triclinic ordered CuAl0.75Ga0.25Se0.5Te1.5 (P1, No. 1) by BLYP+D3 (remark: doubtful: it includes the strain energy of another functional's geometry) => ΔE_mix vs. Cm Cu2Ga2SeTe3 and Cm Cu2Al2SeTe3 -0.424 meV per atom